DFT results

Compound & Space group & Functional & Result \\
\hline
LaPdRhY & Amm2 & r2SCAN & V$_{zz}$ at the Rh nucleus 7.21 ×10²¹ V/m²; asymmetry parameter of the electric field gradient at Rh 0.94; V$_{zz}$ at the Pd nucleus 7.97 ×10²¹ V/m²; asymmetry parameter of the electric field gradient at Pd 0.16; absolute value of the nuclear quadrupole coupling constant of palladium 127 MHz; highest NQR transition frequency for Pd 37.9 MHz \\
LiAcIr2Ga2 & P-3m1 & r2SCAN & Ac 6d electron count per atom (filled states) 2.1; occupied Ac 6d band center relative to the Fermi level -2.57 eV; Ac 5f electron count per atom (filled states) 0.4; occupied Ac 5f band center relative to the Fermi level -2.30 eV; Ir 5d electron count per atom (filled states) 8.2; occupied Ir 5d band center relative to the Fermi level -2.34 eV \\
AgAu$_{3}$Ca$_{2}$Sn$_{4}$ & P-4m2 & r2SCAN & interband part of Im ε(ω) at a photon energy of 0.5 eV 68; interband part of Im ε(ω) at a photon energy of 0.75 eV 30; interband part of Im ε(ω) at a photon energy of 1 eV 20; interband part of Im ε(ω) at a photon energy of 1.25 eV 29; interband part of Im ε(ω) at a photon energy of 1.5 eV 12; interband part of Im ε(ω) at a photon energy of 2 eV 9.9 \\
narsarsukite (Na$_{2}$O$_{11}$Si$_{4}$Ti) & - & r2SCAN & theoretical E$_{g}$ 3.26 eV \\
BHfRhRu$_{2}$ & P4/mmm & r2SCAN & mean interband ε″ (800–2500 nm) 17 \\
BrSeTb & Pmmn & r2SCAN+rVV10 & intralayer electron effective mass 0.78 m_0; electron effective mass m$_{n}$* (density of states) 1.2 m_0; N$_{C}$ (300 K) 3.2e+19 cm^-3; energy offset of the second conduction band from the first 0.00 eV; hole eff. mass 0.72 m_0; effective mass of holes within the layers 0.48 m_0 \\
CaO$_{7}$Ti$_{2}$Zr & C2/c & HSE06 & theoretical E$_{g}$ 4.60 eV \\
Sc5AgZn4 & P4/mmm & r2SCAN & 400–700 nm absorption cross section per volume of a sphere in water in the small-particle limit 20 μm²/μm³; 700–1350 nm absorption cross section per volume of a sphere in water in the small-particle limit 8.1 μm²/μm³ \\
BaPaSe$_{4}$Tl$_{2}$ & P2/m & r2SCAN+rVV10 & electronic density of states N(E$_{F}$) with SO coupling 0.39 per eV per atom \\
Cs$_{2}$NpO$_{6}$Y & R-3m & r2SCAN & enthalpy of formation -2.78 eV per atom \\
Ta$_{5}$W & P4/mmm & r2SCAN & Ta 5d electron count per atom (filled states) 4.0; occupied Ta 5d band center relative to the Fermi level -1.80 eV; W 5d electron count per atom (filled states) 5.0; occupied W 5d band center relative to the Fermi level -2.00 eV \\
Au$_{3}$NiSn$_{6}$ & P2$_{1}$/c & r2SCAN & volume per atom 22.4 Å³ per atom \\